Be$_2$Ga$_2$O$_5$ [Ima2] was studied in the RPA on the bulk modulus (on r²SCAN's orbitals), where its RPA bulk modulus equals 198 GPa.